Calculated properties

With PET-OMAD-S (machine-learned potential), we obtain for Hf4ZrN5 (space group I4/m) (-0.8% biaxial strain in the (001) plane) an energy relative to the unstrained cell of 3.088 meV/atom and a mean in-plane stress, positive in tension of -5.450 GPa.
Calculations on α-GeTe (space group R3m) (+3% biaxial strain in the (0001) plane) with PBE yield an energy relative to the unstrained cell of 12.65 meV/atom and a mean in-plane stress, positive in tension of 2.437 GPa.